formula  space group  method  E_g^dir − E_g (DD-r2SCANH) [eV]
ClIn3Te4  Cm  DD-r2SCANH with spin-orbit coupling  0.04
TiNF  Pbcm  DD-r2SCANH  0.27
LiNbO3-type ZnTiO3  R3c  DD-r2SCANH with spin-orbit coupling  0.07
Cd3TeO6  R3  DD-r2SCANH with spin-orbit coupling  0.05
Cl2MgO2Sr2  I4/mmm  DD-r2SCANH with spin-orbit coupling  0.31
Br2GeI2Rb2  Fmm2  DD-r2SCANH with spin-orbit coupling  0.00
CsPSiTe  C2  DD-r2SCANH with spin-orbit coupling  0.04
H-lanthanum borate  P21/m  DD-r2SCANH with spin-orbit coupling  0.29
cesium tetrafluoroantimonate(III)  P21  DD-r2SCANH with spin-orbit coupling  0.04
NaIF4  I4/mcm  DD-r2SCANH with spin-orbit coupling  0.00
2H-copper scandium oxide  -  DD-r2SCANH with spin-orbit coupling  0.06
ZnGeSbP  Cc  DD-r2SCANH with spin-orbit coupling  0.15
cubic elpasolite cesium sodium yttrium fluoride  -  DD-r2SCANH with spin-orbit coupling  0.00
YAl2SbS6  Pm  DD-r2SCANH with spin-orbit coupling  0.38
YLF (YLF)  -  DD-r2SCANH with spin-orbit coupling  0.00
strontium peroxide  I4/mmm  DD-r2SCANH with spin-orbit coupling  0.00